DFT results

With r²SCAN+rVV10, we obtain for RbNa5I6 (C2/m) a formation energy of -1.5 eV/atom.
With r²SCAN, we obtain for YSc2SnN (P4/mmm) a formation energy of -1.2 eV/atom.
Calculations on orthorhombic ordered CoSb0.75As0.25 (Pmm2, #25) with r²SCAN yield a formation energy of 0.0 eV/atom.
With r²SCAN+U, we obtain for Ba4GdCo3O12 (Cm) a formation energy of -2.2 eV/atom.
With r²SCAN+rVV10, we obtain for monoclinic BrCeCl4Li (C2/m, #12) a formation energy of -2.1 eV/atom.
Calculations on Sc6Ir5Cu (Cmmm) with r²SCAN yield a formation energy of -1.0 eV/atom.
Calculations on tetragonal InPd5Si (P4/mmm, #123) with r²SCAN yield a formation energy of -0.6 eV/atom.
With r²SCAN, we obtain for orthorhombic Al2PtSr (Cmcm, #63) a formation energy of -0.9 eV/atom.
Calculations on rhombohedral Br3HgU (R-3, #148) with r²SCAN+rVV10 yield a formation energy of -1.3 eV/atom.
Calculations on tetragonal Cl10K4OOs2 (I4/mmm, #139) with r²SCAN+rVV10 yield a formation energy of -1.6 eV/atom.
Calculations on tetragonal CoHfMnTi (P4mm, #99) with r²SCAN yield a formation energy of -0.2 eV/atom.
With r²SCAN, we obtain for orthorhombic Mn2Ni5Pt (Pbam, #55) a formation energy of -0.3 eV/atom.
Calculations on monoclinic DyF7Hf (P2_1, #4) with r²SCAN yield a formation energy of -4.3 eV/atom.
Calculations on orthorhombic CdF8Li2Ru (Cmmm, #65) with r²SCAN yield a formation energy of -2.5 eV/atom.
Calculations on tetragonal AgAu12Mg3 (P4/mmm, #123) with r²SCAN yield a formation energy of -0.3 eV/atom.
With r²SCAN, we obtain for tetragonal RhRuSbTi (I-4m2, #119) a formation energy of -0.6 eV/atom.